1. pristine (0001) facet of Ti, ordered monolayer of the phosphonic acid C4H11O3P (R-PO(OH)2 → RPO3H* + ½ H2, R = butyl): BEEF-vdW on rev-vdW-DF2 geometries (remark: not checked against measurements; r2SCAN+rVV10's magnetism here may be an artefact; a small difference, which magnifies errors; at one density or more, without spin, though the layer may be magnetic; at one density or more, a packing that reacted further is lower, so the layer may not last) reaction energy per added molecule (on going from 3.37 to 3.85 per nm², negative if favourable) -2.9 eV
2. adsorbate-free RuAl(110), ordered monolayer of the thiol C4H10S (R-SH → RS* + ½ H2, R = butyl): optB88-vdW on rev-vdW-DF2 geometries (remark: not checked against measurements; r2SCAN+rVV10's magnetism here may be an artefact; a small difference, which magnifies errors) reaction energy per added molecule (on going from 3.19 to 3.99 per nm², negative if favourable) -2.6 eV, reaction energy per added molecule (on going from 3.99 to 5.32 per nm², negative if favourable) -1.8 eV
3. adsorbate-free GaN(10-10), ordered monolayer of the sulfonic acid C18H38O3S (R-SO3H → RSO3* + H*, R = octadecyl, H* on a surface anion): optB88-vdW on rev-vdW-DF2 geometries (remark: not checked against measurements; a small difference, which magnifies errors) reaction energy per added molecule (on going from 2.43 to 3.04 per nm², negative if favourable) -6.1 eV, reaction energy per added molecule (on going from 3.04 to 4.06 per nm², negative if favourable) -5.1 eV
4. bare θ-TaN(0001), ending in Ta, ordered monolayer of the phosphonic acid C8H19O3P (R-PO(OH)2 → RPO3H* + ½ H2, R = octyl): optB88-vdW on rev-vdW-DF2 geometries (remark: not checked against measurements; the uncoated surface has a lower, rebuilt form; a small difference, which magnifies errors; at one density or more, a head's P has sunk onto the metal, so it's no plain phosphonate; at one density or more, a packing that reacted further is lower, so the layer may not last; at one density or more, a proton has passed between the heads, so the equation gives their average form) reaction energy per added molecule (on going from 3.36 to 3.84 per nm², negative if favourable) -7.2 eV, reaction energy per added molecule (on going from 3.84 to 4.48 per nm², negative if favourable) -3.0 eV